Computed values

r2SCAN+U run on TiAgO₂ (C2/m) finished: mass per unit volume = 5.80 g/cc, formation energy ΔEcp relative to the most competing phases = 50 meV per atom, DOS at EF = 0.10 per eV per atom
HSE06 hybrid DFT run on vanadium phosphorus trisulfide (VPS₃) (Pnnm) finished: computed E_gap = 2.41 eV
PBEsol+DMFT at 600 K with a fixed double counting run on VHfMgN₃ (P2₁/m), double counting: fixed, bands: pbesol, kelvin: 600 finished: smaller of the magnetic-ion shares of the valence and conduction band edge states in DMFT, taken as 0 when no gap exists or a wide band sets it = 0.00 %
r2SCAN+rVV10 run on C26H22O2N6S16 (P-1), (01-1) surface finished: surface energy per unit area = 0.16 J/m2
r2SCAN+rVV10 run on Ni₃Nb₂P₄ (P6̄2m) finished: mean atomic volume = 13.3 A^3/atom
r2SCAN meta-GGA run on IrFe₃Ba₂As₄ (P4/nmm) finished: formation energy = -0.58 eV/atom
PBEsol+DMFT at 600 K with a fixed double counting, paramagnetic run on Ti₂Cr₂La₃Sr₂N₁₀ (I4/mmm), double counting: fixed, bands: pbesol, kelvin: 600 finished: PM-state E_gap (DMFT) = 0.0 eV, mass renormalisation factor within DMFT = 1.65, linear specific-heat coefficient γ (DMFT, per f.u.) = 33.4 mJ/(mol K²), max. long-lived local moment mz (DMFT, PM phase) = 0.83 μB, largest equal-time local moment ⟨m_z²⟩^(1/2) from dynamical mean-field theory (DMFT) = 2.00 μB
diffusion Monte Carlo on cohesion (with LDA's fixed nodes, against r2SCAN) run on Ca2BN2H (Pnma) finished: DMC correction to the cohesive energy = -0.11 eV/atom
r2SCAN meta-GGA run on PtRhCo₆ (Fm3̄m) finished: mean atomic volume = 12.1 A^3/atom
HSE06 hybrid DFT run on V₅MgO₁₂ (P1) finished: computed E_gap = 2.05 eV
r2SCAN+rVV10 run on ordered BeSnAs₁.₅P₀.₅ (C2), (101) slab finished: surface energy per unit area = 1.03 J/m2
r2SCAN+U+rVV10 run on Sc₂MnBaS₅ (Cmcm) finished: mean atomic volume = 21.7 A^3/atom